DFT results

We ran r2SCAN+rVV10 on CsAgMgTe2 (space group P21/c, monoclinic) and found that its theoretical direct gap Eg^dir is 1.96 eV.